Calculations on antisite S on the Zn sublattice in zinc-blende ZnS (charge +2, Cs symmetry) with RPBE at r2SCAN's lattice (remark: the structure may be metastable in r2SCAN; the ground state's spin is unsure; the defect has a further local mode, which wasn't calculated) yield a shortest S–S bond length at the defect (64-site supercell, single k-point) of 1.997 Å.